Calculated properties

* delafossite LaCuO₂: PBE theoretical E_gap 2.54 eV